{"formula": "CH3CCH2* → CH3CCH* + H* step on the Al-terminated γ-TiAl(110) slab", "xc": "RPBE//rev-vdW-DF2", "remark": "not checked against measurements", "reaction energy for separately adsorbed reactants and products [eV]": -0.68}
{"formula": "an isolated pair of neutral Ca and Xe atoms", "case": "lowest electronic state found, the interaction energy over the bare nuclei's repulsion", "xc": "scalar-relativistic r2SCAN", "remark": "not checked against measurements", "interatomic screening function at 0.6 Å separation": 0.0407, "interatomic screening function at 0.7 Å separation": 0.0286, "interatomic screening function at 0.8 Å separation": 0.0211, "interatomic screening function at 0.9 Å separation": 0.0162, "interatomic screening function at 1 Å separation": 0.0126, "interatomic screening function at 1.1 Å separation": 0.00965}
{"formula": "Si(100)-2×1:H, with a single H on every dimer atom", "case": "reaction Si-H* + GeH4 → Si-GeH3* + H2, 1.18 nm² cell, gas at 10 Pa", "xc": "transition-state theory on r2SCAN+rVV10", "remark": "this method missed its lab check on sticking probabilities; a lower path may exist; with estimated vibrations", "log10 of the frequency factor for reaction of the adsorbed molecule in s⁻¹ at 250 °C": 12.3, "base-10 logarithm of the unimolecular rate constant from the adsorbed state in s⁻¹ at 250 °C": -9.5}
{"formula": "Ag at the Σ9 (114)[1-10] symmetric tilt grain boundary in fcc Cu", "case": "one solute atom per 1.08 nm²", "xc": "GGA-PBEsol", "remark": "the same calculation in r2SCAN missed its lab check", "segregation energy at the most stable site, relative to a substitutional site in bulk Cu (negative = favorable segregation) [eV]": -0.48}
{"formula": "gallium zinc oxide (amorphous, 1 Ga per 5 Zn)", "case": "O vacancy holding one H (charge 0; with one electron trapped on metals)", "xc": "HSE06 on r2SCAN geometries", "remark": "not checked against measurements; a learned potential made the glass; such forms are almost never the stable ones; some sites may ionize in a larger cell; some sites aren't minima in HSE06", "standard deviation σ of the entire electron paramagnetic resonance spectrum due to indium, gallium and hydrogen hyperfine splittings, mean of 11 sites [mT]": 37.7, "σ of the entire EPR pattern (In, Ga and H hfs), min of 11 sites [mT]": 0.8, "square root of the second central moment of the full In, Ga and H EPR hyperfine pattern, maximum over 11 sites [mT]": 89.1, "1σ spread among 11 sites in the standard deviation of the whole electron spin resonance pattern due to indium, gallium and hydrogen hyperfine splittings [mT]": 35.0}
{"formula": "a shorted capacitor of polar (Pca21) HfO2 (001) between B-ended TiB2(0001) electrodes", "case": "8 cation planes thick, AlB2-type TiB2 strained to fit the film, abrupt single-domain model, polarization counted from cubic fluorite", "xc": "HSE06 band edges on the r2SCAN+rVV10 line-up", "remark": "this method missed its lab check", "electron barrier height for polarization directed away from the interface [eV]": 2.88, "n-type SBH (polarization into the interface) [eV]": 3.39, "Schottky barrier for holes Φ_Bp (P away from the contact) [eV]": 3.35, "Φ_p (P pointing toward the interface) [eV]": 2.85}
{"formula": "amorphous In-Ga-Zn oxide (In:Ga:Zn = 1:1:2)", "case": "Ga atom (bonded to 4 O; 3.74 Å from the defect) (the higher in shift of 2 such) at an O vacancy holding one H (charge +1; as H on metal; the missing O was bonded to 1 In and 2 Zn; nearest metals Zn at 1.8 Å, Zn at 1.9 Å, In at 2.8 Å, Zn at 2.8 Å and Zn at 3.3 Å)", "xc": "r²SCAN", "remark": "not checked against measurements; a learned potential made the glass; without the cell's charged background, about 0.2 eV higher per unit of positive charge; with the core hole its sign may differ", "initial-state Ga 1s binding energy relative to the average for gallium in the defect-free film [eV]": -0.27, "Ga 1s binding energy shift in the initial-state approximation, relative to the same atom without the defect [eV]": -0.03}
{"formula": "the reaction Mo(NH)F3* → MoNF3* + H* on Mo/N-terminated β-Mo2N(001)", "xc": "r2SCAN+rVV10//rev-vdW-DF2", "remark": "the same calculation in rev-vdW-DF2 missed its lab check", "transition-state energy relative to the adsorbed reactant [eV]": 1.11}
{"formula": "gallium–xenon neutral-atom pair in isolation", "case": "lowest electronic state found, spin-unrestricted", "xc": "scalar-relativistic r2SCAN", "expectation value of S² at a separation of 2.2 Å": 0.76, "expectation value of S² at a separation of 2.4 Å": 0.76, "expectation value of S² at a separation of 2.6 Å": 0.76, "expectation value of S² at a separation of 2.8 Å": 0.76, "expectation value of S² at a separation of 3 Å": 0.76, "expectation value of S² at a separation of 3.25 Å": 0.76}
{"formula": "bare wurtzite ZnO(10-10)", "case": "ordered monolayer of the phosphonic acid C4H11O3P (R-PO(OH)2 → RPO3H* + H*, R = butyl, H* on a surface anion), 2.39 molecules per nm², 2 per cell", "xc": "r2SCAN+rVV10 on rev-vdW-DF2 geometries", "remark": "not checked against measurements; protons moved, so the layer isn't quite the equation's product", "reaction energy per molecule relative to the uncoated surface and gas-phase molecules (negative = favorable) [eV]": -3.91}
{"formula": "gaseous SiMe2(NHtBu)", "case": "name: (tert-butylamido)dimethylsilicon", "xc": "ωB97M-V//ωB97X-D3(BJ)", "remark": "not checked against measurements", "vertical ionisation energy (VIE) [eV]": 6.42, "IE_ad [eV]": 5.28, "EA_v [eV]": 0.25, "adiabatic electron affinity (EA_a) [eV]": 0.93, "vertical detachment energy of the anion [eV]": 1.67}
{"formula": "aqueous conversion of [Ce(SO4)(H2O)7]⁺ (dodecahedral, doublet, ligand bound by 1 sulfuryl O) to [Ce(SO4)(H2O)8]⁺ (tricapped trigonal prismatic, doublet, ligand bound by 1 sulfuryl O)", "case": "balanced by liquid water; ligand, in any protonation state: sulfate", "xc": "ωB97M-V/SMD//B3LYP-D4 with no outer waters", "remark": "not checked against measurements", "standard free energy change ΔG° at 25 °C [kJ mol⁻¹]": 2.8}
{"formula": "rock-salt NZr", "xc": "GGA-PBEsol", "remark": "not checked against measurements", "square of the Drude plasma energy, (ħω_p)² [eV²]": 79.6}
{"formula": "F_S substitutional impurity in unsupported Janus monolayer WSSe with 2H structure", "xc": "r2SCAN+rVV10", "remark": "such values missed their lab check", "(+/0) CTL above the VBM [eV]": 0.96, "(+/0) CTL below the CBM [eV]": 0.89, "ε(+1/0) − E_vac [eV]": -4.71, "(0/-) CTL above the VBM [eV]": 1.97, "(0/-) CTL below the CBM [eV]": -0.12, "ε(0/-1) − E_vac [eV]": -3.70}
{"formula": "Si DB (Si_3 back-bonded) near SiO2/Si0.75Ge0.25(001), with Si0.75Ge0.25 strained to Si", "case": "0.8 Å into the Si0.75Ge0.25 from interface 2, total charge -1, reaction: Si-H + H in a bond of the channel → bare Si + H2", "xc": "r2SCAN + transition-state theory with a kT/h prefactor", "remark": "one path at one site in one model; the bonds that change differ from those named; the products have a lower arrangement; the same calculation in HSE06 missed its lab check", "log10(k_rev/s⁻¹) with zero-point energy correction at 125 °C": 8.7, "log10(k_rev/s⁻¹) with zero-point energy correction at 400 °C": 10.6}
{"formula": "F* on Rh(111)", "xc": "optB88-vdW//rev-vdW-DF2", "remark": "the same calculation in rev-vdW-DF2 missed its lab check", "chemisorption or physisorption energy (negative if bound) [eV]": -3.74, "E_form using HF gas and H2 gas as references [eV]": 0.05}